DFT results

* bare Ru(0001), H2O adsorbed on a full inhibitor layer of aniline (bound by aniline → C6H6N* + ½ H2; 1.9 per nm²), 1.57 nm² cell: transition-state theory on rev-vdW-DF2//r2SCAN+rVV10 (remark: r2SCAN+rVV10 missed its lab check on layers' densities and losses) Arrhenius parameter Ea of molecular desorption at 250 °C 0.75 eV, log10(k_des/s⁻¹) for molecular desorption at 150 °C 7.9, log10(k_des/s⁻¹) for molecular desorption at 250 °C 9.6, log10(k_des/s⁻¹) for molecular desorption at 350 °C 10.8, log10(k_des/s⁻¹) for molecular desorption at 450 °C 11.6
* a-SiO2 with a surface OH coverage of 4.1 per nm², bis(cyclopentadienyl)dimethylhafnium adsorbed on a full inhibitor layer of (dimethylamino)trimethylsilane (bound by SiMe3(NMe2) + H* → SiC3H9* + C2H7N; 2.8 per nm²), less one molecule per cell,, 1.45 nm² cell: transition-state theory on rev-vdW-DF2//r2SCAN+rVV10 (remark: not checked against measurements; one patch of a glass that a learned potential made; the slab has a lower form; with estimated vibrations) Arrhenius parameter Ea of molecular desorption at 250 °C 0.59 eV, log10(k_des/s⁻¹) for molecular desorption at 150 °C 10.7, log10(k_des/s⁻¹) for molecular desorption at 250 °C 12.1, log10(k_des/s⁻¹) for molecular desorption at 350 °C 13.0